DFT results

Compound & Symmetry & System & measured & Method & Remark & Result \\
\hline
D019 Ir3Mo & - & - & - & DFT (r2SCAN) & - & density of states within about 0.4 eV of the Fermi energy 0.606 states/eV per atom \\
SnCu3 & P63/mmc & W at the Sn position, 16.7% W-doped & - & DFT (PBEsol) & - & density of states within about 0.4 eV of the Fermi energy 0.364 states/eV per atom \\
Co4LaCa & F-43m & - & - & DFT (r2SCAN) & - & density of states within about 0.4 eV of the Fermi energy 0.994 states/eV per atom; spin polarization near the Fermi level -69.04 %; maximum atom-resolved spin moment 1.573 Bohr magnetons \\
ZnSc3O & Pm-3m & neutral Sc-on-Zn antisite defect, 40 atoms/cell & - & optPBE-vdW & - & density of states within about 0.4 eV of the Fermi energy 0.692 states/eV per atom \\
anti-NiAs-type NbN & - & Sb at the Nb position, 1 of 18 replaced & - & hybrid DFT (HSE06) & - & density of states within about 0.4 eV of the Fermi energy 0.150 states/eV per atom \\
ordered Hf0.5Ti0.5As0.5P0.5 & P-3m1 & - & - & r2SCAN+rVV10 & - & density of states within about 0.4 eV of the Fermi energy 0.327 states/eV per atom \\
Hf2MnCo3 & R-3m & - & - & DFT-LDA & - & density of states within about 0.4 eV of the Fermi energy 1.167 states/eV per atom; spin polarization near the Fermi level 4.61 %; maximum atom-resolved spin moment 1.679 Bohr magnetons \\
AlZn2Rh4Hf & P4/mmm & Ge at the Al position, 1 of 4 replaced & - & hybrid DFT (HSE06) & - & density of states within about 0.4 eV of the Fermi energy 0.156 states/eV per atom \\
Zn4NiRh3 & P4/mmm & Ag at the Rh position (8-fold site), 1 of 12 replaced & - & hybrid DFT (HSE06) & doubtful & density of states within about 0.4 eV of the Fermi energy 0.305 states/eV per atom \\
HfNb4MoN6 & R3 & - & - & vdW-DF2 & - & density of states within about 0.4 eV of the Fermi energy 0.209 states/eV per atom \\
AgAuSn & F-43m & neutral Ag vacancy, 24-atom cell & - & AM05 & - & density of states within about 0.4 eV of the Fermi energy 0.399 states/eV per atom \\
LiPoSeS & F222 & - & - & TM & - & density of states within about 0.4 eV of the Fermi energy 0.223 states/eV per atom \\
Nb3AlC2N2 & P3m1 & neutral N-on-C antisite (site 1 of 2), 32-atom cell & - & vdW-DF-cx & - & density of states within about 0.4 eV of the Fermi energy 0.436 states/eV per atom \\
ZnTi3N & Cmcm & P at the N position, 1 of 6 replaced & - & DFT-LDA & - & density of states within about 0.4 eV of the Fermi energy 0.738 states/eV per atom \\
Al6CuPt & Pmmm & Au at the Pt position, 25% Au-doped & - & hybrid DFT (HSE06) & doubtful: the k-mesh, or the interpolation on it, may be too coarse & density of states within about 0.4 eV of the Fermi energy 0.306 states/eV per atom \\
InAg3Mg4 & P4/mmm & neutral In vacancy defect, 64 atoms/cell & - & hybrid DFT (HSE06) & - & density of states within about 0.4 eV of the Fermi energy 0.230 states/eV per atom \\
Al2YbSi2 & P-3m1 & - & - & mBEEF & - & density of states within about 0.4 eV of the Fermi energy 0.110 states/eV per atom \\
V3SiC & Cmcm & P substituting for C, 1 in 6 & - & AM05 & - & density of states within about 0.4 eV of the Fermi energy 0.669 states/eV per atom \\
ZnPt2IrSc4 & R-3m & Zr at the Sc position (8-fold site), 1 of 16 replaced & - & r2SCAN+SOC & - & density of states within about 0.4 eV of the Fermi energy 0.548 states/eV per atom \\
Ni5AgSe8 & I-4m2 & neutral Ag-on-Ni antisite defect (6-fold site), 28 atoms/cell & - & hybrid DFT (HSE06) & - & density of states within about 0.4 eV of the Fermi energy 0.482 states/eV per atom \\
Sn4NiSb5 & Fmmm & - & - & DFT (r2SCAN) & - & density of states within about 0.4 eV of the Fermi energy 0.528 states/eV per atom \\
corundum-type V2O3 & R-3c & - & ordered moment = 1.2 μB (for V) & DFT (r2SCAN) & - & density of states within about 0.4 eV of the Fermi energy 0.479 states/eV per atom; spin polarization near the Fermi level 99.12 %; maximum atom-resolved spin moment 1.660 Bohr magnetons \\
RuAg2Zn5 & C2/m & - & - & hybrid DFT (HSE06) & doubtful & density of states within about 0.4 eV of the Fermi energy 0.274 states/eV per atom \\
Hf6IrSb2 & P31m & Pb substituting for Sb, 1 in 6 & - & DFT (PBEsol) & - & density of states within about 0.4 eV of the Fermi energy 0.686 states/eV per atom \\
In4CuIr & Fmmm & neutral Ir vacancy defect, 24 atoms/cell & - & r2SCAN+SOC & - & density of states within about 0.4 eV of the Fermi energy 0.458 states/eV per atom \\
ZnIrY & P31m & - & - & DFT-LDA & - & density of states within about 0.4 eV of the Fermi energy 0.469 states/eV per atom \\
Sn3NbS8 & P3m1 & Br at the S position (site 3 of 8), 1 of 24 replaced & - & rVV10 & - & density of states within about 0.4 eV of the Fermi energy 0.334 states/eV per atom \\
AlAgPdHf & F-43m & Ge at the Al position, 1 of 8 replaced & - & HSEsol & - & density of states within about 0.4 eV of the Fermi energy 0.275 states/eV per atom \\
ThSi2-type YSi2 & I41/amd & - & - & rev-vdW-DF2 & - & density of states within about 0.4 eV of the Fermi energy 0.445 states/eV per atom \\
Ga3ZnIr4Ca2 & P-4m2 & - & - & r2SCAN+D3(BJ) & - & density of states within about 0.4 eV of the Fermi energy 0.358 states/eV per atom \\
AgRuY2C & P4/mmm & - & - & BLYP & - & density of states within about 0.4 eV of the Fermi energy 0.465 states/eV per atom \\
AlNiRh2 & P4/mmm & - & - & DFT (r2SCAN) & doubtful: the average over energy may be far from the value at the Fermi level itself, and can even change the other way & density of states within about 0.4 eV of the Fermi energy 0.881 states/eV per atom \\